First-principles data

Q: What does PET-OMat-S (machine-learned potential) give for Si3Ge2Sn in P3m1?
A: The c44 is 36.81 GPa, the Poisson's ratio from the Hill-averaged bulk and shear moduli is 0.228, the hardness (Vickers, empirical estimate) is 6.205 GPa, the longitudinal wave velocity of the polycrystalline aggregate is 5.373 km s⁻¹, the transverse elastic wave velocity in the polycrystal is 3.188 km s⁻¹ and the θD from elastic constants is 365.2 K.

Q: What does PET-OMAD-S (machine-learned potential) give for Al4PAs2Sb in I-4?
A: The c44 is 46.57 GPa, the Poisson's ratio from the Hill-averaged bulk and shear moduli is 0.271, the hardness (Vickers, empirical estimate) is 5.382 GPa, the longitudinal wave velocity of the polycrystalline aggregate is 5.606 km s⁻¹, the transverse elastic wave velocity in the polycrystal is 3.144 km s⁻¹ and the θD from elastic constants is 363.0 K.

Task: estimate the GGA-PBEsol result for Al2GaB2Sb5 in R3m.
Answer: c44 31.57 GPa, Poisson's ratio from the Hill-averaged bulk and shear moduli 0.263, hardness (Vickers, empirical estimate) 5.422 GPa, longitudinal wave velocity of the polycrystalline aggregate 4.659 km s⁻¹, transverse elastic wave velocity in the polycrystal 2.641 km s⁻¹ and θD from elastic constants 301.7 K

Q: What does LDA give for Fe in Fm-3m (7.5 GPa) (remark: doubtful)?
A: The c44 is 295.7 GPa, the Poisson's ratio from the Hill-averaged bulk and shear moduli is 0.265, the longitudinal wave velocity of the polycrystalline aggregate is 8.187 km s⁻¹, the transverse elastic wave velocity in the polycrystal is 4.630 km s⁻¹ and the θD from elastic constants is 725.6 K.
In experiments on Fe (Im-3m) at ambient pressure, the Poisson's ratio is 0.293 (293 K), the longitudinal speed of sound is 5.85 km/s (polycrystal, 293 K), the transverse speed of sound is 3.23 km/s (polycrystal, 293 K) and the Debye temperature is 453 K (calorimetric, fit to whole heat capacity curve).